Formula; Symmetry; Functional; Hole eff. mass (directional harmonic avg.) [m0]
yttrium niobate; P-4m2; GGA-PBE; 1.366